* KNaO₇S₂ [P-1]: r²SCAN energy above the ground-state hull 0.0 meV/atom, crystal binding energy relative to isolated atoms 4.30 eV per atom, volumetric mass density 2.59 g/cm³
* BKMgO₃ [P2₁3]: r²SCAN (remark: signs depend on the cell's orientation) piezoelectric constant d14 3.0 pC/N
* BaCaCuO₃ [C2/m]: r²SCAN average self-force constant of Ba 122 N/m, average self-force constant of Ca 113 N/m, average self-force constant of Cu 228 N/m, average self-force constant of O 125 N/m
* GaMgY [P-62m], mobile holes (h⁺): r2SCAN + SOC (remark: The undoped crystal's own electrons and holes change the coefficient by 10 μV/K or more up to 10²⁰ per cm³ at 300 K, up to 10²¹ at 600 K and up to 10²¹ at 900 K, and the second set's often at heavier doping and lower temperature too. Those values, of which some even have their sign reversed, hang on the overlap, and on giving electrons and holes the same relaxation time. r2SCAN can close a real gap. HSE06 gives these bands no gap) Seebeck coefficient S at T = 300 K and doping concentration 1e+18 cm⁻³ -16 uV/K, Seebeck coefficient S at T = 300 K and doping concentration 1e+19 cm⁻³ -16 uV/K, Seebeck coefficient S at T = 300 K and doping concentration 1e+20 cm⁻³ -14 uV/K, Seebeck coefficient S at T = 300 K and doping concentration 1e+21 cm⁻³ 25 uV/K
* HgO [P3221]: r2SCAN + SOC intrinsic Seebeck coefficient at 900 K with DOS scattering -879 uV/K
* BaZnO2 [Pna21]: r²SCAN refractive index na (E ∥ a) 2.026, refractive index for light polarized along the b axis 1.947, refractive index nc (E ∥ c) 1.950
* AsBi₃Te₃ [P2₁/m], mobile holes (h⁺): HSE06 + SOC peak τ-scaled power factor σS²/τ at 300 K 8.3 ×10¹⁰ W/(m K² s), peak τ-scaled power factor σS²/τ at 600 K 21 ×10¹⁰ W/(m K² s), peak τ-scaled power factor σS²/τ at 900 K 20 ×10¹⁰ W/(m K² s)
* Ca₂HfO₆Zr [P2₁/c], temp. 300 K: r²SCAN median free path of the heat carriers 38 nm, thermal-conductivity-weighted median phonon group velocity 3.4 km s⁻¹, median τ of heat-carrying phonons 8.0 ps